AgTeS (space group P1) by r²SCAN with spin–orbit coupling → hole-band spin splitting 62 meV, conduction-band spin splitting Δc 96 meV